Computed values

| crystal | symmetry | case | theory | conduction band minimum below the vacuum level [eV] |
|---|---|---|---|---|
| ZrS3 | - | sheet | SCAN | 4.78 |
| AuAsTe | No. 12 | (001) surface, film thickness 6.6 Å | r²SCAN+D3(BJ) | 4.38 |
| H2MnOCl2 | No. 62 | (100) surface, film thickness 4.4 Å | HSE12 | 2.10 |
| calcium lanthanum silver selenide CaLaAgSe3 | No. 11 | (001) surface, film thickness 17.9 Å | HSE06 | 3.79 |
| yttrium scandium indium nitride YScInN3 | No. 59 | (010) surface, film thickness 11.8 Å | HSE06 | 2.08 |
| TlSe-type In0.5Ga0.5Te | - | (100) surface, film thickness 8.3 Å | HSE06 | 4.70 |
| potassium lithium copper chloride KLiCu2Cl4 | No. 23 | (001) surface, film thickness 12.0 Å | LDA | 3.21 |
| Pb2Sn2SeTe3 | C2/m | (010) surface, 11.1 Å film | HSE06 | 4.17 |